Simulation summary

rev-vdW-DF2//r2SCAN+rVV10 predicts that the reaction O-Al(NMe2)2* + H2O → O-Al(NMe2)(OH)* + HNMe2 (co-reactant's ligand exchange; following O-H* + Al(NMe2)3 → O-Al(NMe2)2* + HNMe2; the grafted Al is bonded to one O and one OH of the surface) on OH-terminated α-cristobalite SiO$_{2}$(101) with 4.9 OH nm⁻² as single silanols (slab area 1.63 nm² per cell) (remark: not checked against measurements; includes a rearrangement of the surface) has an adsorption energy prior to reaction (negative values indicate binding) of -0.77 eV.
DD-r2SCAN predicts that Y$_{Al}$–Y$_{Al}$ in α-aluminum(III) oxide (space group R-3c) (most favourable atomic arrangement for each defect charge) (remark: not checked against measurements) has a transition level ε(1+/0) measured from the VBM of 1.58 eV, a pressure coefficient of the energy separation from the VBM up to the (+1/0) level of -1 meV/GPa and a pressure coefficient of E$_{C}$ − ε(+1/0) of 51 meV/GPa.
r2SCAN with a full core hole predicts that an O atom (neighbours Zn at 1.82 Å (which has 3 O), Zn at 2.00 Å (4 O), Zn at 2.06 Å (4 O), Zn at 2.16 Å (4 O); 2.46 Å from the defect) at an O vacancy (charge +2; the missing O was bonded to 4 Zn; nearest metals Zn at 2.1 Å, Zn at 2.3 Å, Zn at 2.3 Å, Zn at 2.4 Å and Zn at 2.9 Å) in amorphous gallium-zinc oxide (1:5 Ga:Zn) (1 eV line broadening, absolute energy scale set by the measured peak of ZnO) (remark: not checked against measurements; a learned potential made the glass) has a X-ray absorption cross-section σ at O K-edge peak 1 of 5 of 0.90 Mb, an O K-edge XANES peak height (absolute cross section, 2nd of 5 peaks) of 0.81 Mb, an O K-edge NEXAFS cross section at the 3rd of 5 maxima of 0.86 Mb, an oxygen K-edge X-ray absorption cross section at peak 4 of 5 of 0.47 Mb and an oxygen K-edge X-ray absorption cross section at peak 5 of 5 of 0.50 Mb.
r2SCAN + one-dimensional multiphonon theory with HSE06 coupling gives Ca$_{Hf}$–H$_{i}$ in monoclinic hafnium(IV) oxide (total magnetic moment 1 μB for q = +2 and 0 μB for q = +1) (remark: the same atoms are lower as another defect; one charge would lose its carrier to a band; the host also self-traps holes; from an extrapolated curve; such values missed their lab check badly, and real capture can be far faster) a direct nonradiative multiphonon hole capture cross section at room temperature, initial charge state +1 of 2.1e-21 cm².